DFT results

## Cs3RbTe2 [P-4m2], Sb substituting for Te, 1 in 8
HSE06 hybrid DFT results
computed gap between filled and empty levels: 1.004 eV
net spin moment of the cell: 1 μB
largest spin moment on one atom: 0.464 μB

## chalcopyrite zinc tin arsenide, nickel dopant on a tin site, 1 in every 8 substituted
HSE06 hybrid DFT results
computed gap between filled and empty levels: 0.000 eV

## BaZrAs2O8 [P-3], tin dopant on an arsenic site, 1 in every 6 substituted
HSE06 hybrid DFT results
computed gap between filled and empty levels: 2.951 eV
net spin moment of the cell: 1 μB
largest spin moment on one atom: 0.706 μB

## rhombohedral LAO, ruthenium dopant on an aluminum site, 25% Ru substitution
HSE06 hybrid DFT results
computed gap between filled and empty levels: 1.845 eV
net spin moment of the cell: 1 μB
largest spin moment on one atom: 0.694 μB

## Pb13SbSn2S16 [P1]
r2SCAN meta-GGA results
computed gap between filled and empty levels: 0.000 eV

## MgZn7SSe7 [Cm], neutral native magnesium interstitial, periodic cell with 32 atoms
CAM-B3LYP results
computed gap between filled and empty levels: 3.522 eV

## chromium disilicide [Fddd], neutral silicon on the chromium site, periodic cell with 36 atoms
DFT-LDA results
computed gap between filled and empty levels: 0.000 eV

## sodium hexatitanate [C2/m], neutral missing oxygen atom (site 2 of 7), periodic cell with 42 atoms
DD-PBE0 results
remark: doubtful: the run may have ended in a false, metastable or unconverged electronic or spin state
computed gap between filled and empty levels: 0.000 eV

## CsRb2Au3As2 [R-3m], neutral missing arsenic atom, periodic cell with 32 atoms
HSE06 hybrid DFT results
computed gap between filled and empty levels: 0.000 eV

## MgCdTe2 [Pmm2], Bi substituting for Te (site 6 of 6), 8.33% Bi
DFT (PBEsol) results
computed gap between filled and empty levels: 0.000 eV

## SrGa4O7 [C2/c], phosphorus dopant on an oxygen site (site 1 of 4), 1 in every 14 substituted
HSE06 hybrid DFT results
remark: doubtful: a missing or small moment may come from starting with too little spin, or none
computed gap between filled and empty levels: 0.000 eV

## CaIn2SnO6 [R3], neutral native calcium interstitial, periodic cell with 30 atoms
evGW@r²SCAN results
computed gap between filled and empty levels: 1.777 eV

## Ca2PbI6 [P-31m], neutral hydrogen at an interstitial site, periodic cell with 27 atoms
HSE03 results
computed gap between filled and empty levels: 1.756 eV
net spin moment of the cell: 1 μB
largest spin moment on one atom: 0.250 μB

## La6P3As2Bi [P-1], neutral missing arsenic atom, periodic cell with 36 atoms
r2SCAN meta-GGA results
remark: doubtful: the moment doesn't fit the electron count, so bands are partly filled on this k-mesh
computed gap between filled and empty levels: 0.000 eV

## MgBi4O8 [P-1], fluorine dopant on an oxygen site (next to 3 Bi), 1 in every 16 substituted
HSE06 hybrid DFT results
computed gap between filled and empty levels: 0.800 eV
net spin moment of the cell: 1 μB
largest spin moment on one atom: 0.192 μB

## antiperovskite Sr3SnO, germanium dopant on a tin site, 1 in every 7 substituted
HSE06 hybrid DFT results
computed gap between filled and empty levels: 0.190 eV